Relaxed structures from a DFT study of the etch step Cl2(g) → Cl (on 1 S) + Cl (on 1 Zn) (Cl2 breaking its Cl-Cl bond) on bare zinc-blende ZnS(110)

They can include metastable forms and reference structures, such as a clean host or a free molecule. Learned potentials proposed many of the starting structures, and made any amorphous part.

A slab (Cl2S30Zn30), relaxed in r2SCAN+rVV10 with the first 24 atoms held:
62
Lattice="11.3905 0 0 0 10.7391 0 0 0 25" pbc="T T F"
S 1.898 3.935 6
S 5.695 3.935 6.001
S 9.492 3.935 6
S 1.898 9.304 6
S 5.695 9.304 6.001
S 9.492 9.304 6
Zn 0 5.002 6.551
Zn 3.797 5.002 6.551
Zn 7.594 5.002 6.551
Zn 0 10.372 6.551
Zn 3.797 10.372 6.551
Zn 7.594 10.372 6.551
S 0 1.351 8.039
S 3.797 1.351 8.039
S 7.594 1.351 8.039
Zn 1.899 2.705 7.959
Zn 5.695 2.704 7.959
Zn 9.492 2.705 7.959
S 0 6.721 8.039
S 3.797 6.72 8.039
S 7.594 6.72 8.039
Zn 1.899 8.074 7.959
Zn 5.695 8.073 7.959
Zn 9.492 8.074 7.959
Zn 3.803 0.001 9.938
Zn 7.593 0.001 9.935
Zn 11.386 0.004 9.936
S 1.897 4 9.935
S 5.696 3.999 9.933
S 9.492 4 9.934
Zn -0.001 5.364 9.93
Zn 3.798 5.361 9.929
Zn 7.593 5.365 9.931
S 1.899 9.383 9.923
S 5.696 9.374 9.93
S 9.492 9.376 9.931
S 0.002 1.349 11.836
S 3.793 1.342 11.83
S 7.591 1.349 11.832
S 3.804 6.717 11.821
S 7.591 6.724 11.818
S 11.389 6.73 11.817
Zn 1.904 2.703 11.915
Zn 5.688 2.699 11.908
Zn 9.49 2.701 11.911
Zn 1.912 8.059 11.856
Zn 5.693 8.084 11.904
Zn 9.485 8.078 11.902
Zn 3.797 5.003 13.316
Zn 7.593 5.007 13.304
Zn 11.387 5.013 13.305
Zn 7.581 10.369 13.32
Zn 11.373 10.361 13.311
Zn 3.807 10.438 13.416
S 1.877 9.267 13.844
S 1.892 3.95 13.86
S 5.698 3.939 13.86
S 9.492 3.944 13.861
S 5.692 9.289 13.867
S 9.479 9.297 13.867
Cl 2.862 0.69 15.58
Cl 3.746 2.155 16.698
